1. orthorhombic TiNbTaN3 (Amm2), lattice parameters set to TaNbVN3 values: SCAN density of states within about 0.2 eV of the Fermi level 0.467 states/eV per atom
2. orthorhombic cobalt monoboride (CoB) (Pnma): PBE (remark: doubtful) density of states within about 0.2 eV of the Fermi level 0.196 states/eV per atom
3. rhombohedral AuSbTe2 (R3m), -1.5% biaxial strain parallel to (11-20): PBE density of states within about 0.2 eV of the Fermi level 0.595 states/eV per atom, mean in-plane stress, positive in tension -1.129 GPa
4. tetragonal Bi4InCdSr2 (I-4m2): PBEsol density of states within about 0.2 eV of the Fermi level 0.291 states/eV per atom
5. tetragonal Ni2SeO (P4/mmm), under 2.5 GPa: LAK density of states within about 0.2 eV of the Fermi level 0.245 states/eV per atom, mean Fermi velocity 5.362 10⁵ m/s, spin polarisation near the Fermi level -37.51 %, largest spin moment on one atom 1.591 μB
6. Ge2VSbTe5 (P3m1), +1.6% biaxial strain in the (0001) plane: rev-vdW-DF2 density of states within about 0.2 eV of the Fermi level 0.441 states/eV per atom, spin polarisation near the Fermi level 89.09 %, largest spin moment on one atom 2.123 μB, energy relative to the unstrained cell 3.402 meV/atom, mean in-plane stress, positive in tension 1.252 GPa
7. orthorhombic NiPtCoMn (Pmmm), (001) biaxial strain, ε∥ = +3%, ε⊥ = 0: PBEsol (remark: doubtful) density of states within about 0.2 eV of the Fermi level 1.205 states/eV per atom, spin polarisation near the Fermi level -16.14 %, energy relative to the unstrained cell 16.52 meV/atom, mean in-plane stress, positive in tension 8.491 GPa
8. rhombohedral NiCdS2 (R3m): PW91 density of states within about 0.2 eV of the Fermi level 0.712 states/eV per atom, mean Fermi velocity 3.085 10⁵ m/s, spin polarisation near the Fermi level -32.69 %, largest spin moment on one atom 0.784 μB